3C-silicon carbide, Ga-for-Si substitution (Ga_Si) by DFT-HSE06 (remark: a further charge may be stable; not checked against measurements) -> highest stable charge 0.00 e, lowest stable charge -1 e
SiH2Br on Si-terminated C54-TiSi2(111) by optB88-vdW//rev-vdW-DF2 (remark: the same calculation in rev-vdW-DF2 missed its lab check) -> formation energy (against SiH4(g), HBr(g) and H2(g)) -1.41 eV
gas-phase dissociation NiCpH⁺ (rearranged) → NiH + Cp⁺ by ωB97M-V//ωB97X-D3(BJ) (remark: not checked against measurements; unsure, as CCSD(T) disagrees) -> dissociation energy at 0 K 4.07 eV
gaseous Nb(NtBu)Cl2, name: (tert-butylimido)dichloroniobium by PBE0-D3(BJ)//ωB97X-D3(BJ) (remark: not checked against measurements) -> vertical ionization energy 7.98 eV, adiabatic ionization energy 7.54 eV, vertical electron affinity 1.32 eV